Formula	Space group	System	Theory	Remark	Result
Fe₃CoPdNi	Amm2, No. 38	(010) surface, t_film = 7.3 Å	rev-vdW-DF2	doubtful: it includes the strain energy of another functional's geometry	surface energy 2.46 J/m2
lithium antimonate	R-3, No. 148	-	r2SCAN meta-GGA	-	energy of formation -1.90 eV/atom
ZrNbN₂	P-6m2, No. 187	(11-20) surface, t_film = 9.1 Å	PET-OMat-S (machine-learned potential)	-	surface energy 2.11 J/m2
Th2Co17	R-3m	neutral Co vacancy (site 4 of 4), 38-atom cell, Co-rich	r2SCAN meta-GGA	doubtful: the cells may differ in a second way, such as a distortion that only some of them made, so their differences needn't come from the stated change	defect formation energy 1.27 eV
InAlPAs	P3m1, No. 156	(11-20) surface, t_film = 4.1 Å	HSE06 hybrid DFT	-	ionization energy 6.13 eV
Na₃S₂O	P3, No. 143	-	r2SCAN meta-GGA	-	energy of formation -1.11 eV/atom
HfZrS₂Se₂	P3m1, No. 156	Br-on-Se substitution (Br_Se) (next to 3 Hf), 1/8 substitution	PBE+D3(BJ)	-	lattice constant a 3.657 Å; lattice constant c 11.88 Å; mean distance from the doped site to its 3 nearest neighbours 2.770 Å; change in volume per atom -0.213 %
RuCuAl₄	R-3m, No. 166	-	SevenNet-l3i5 (machine-learned potential)	-	bulk modulus 93 GPa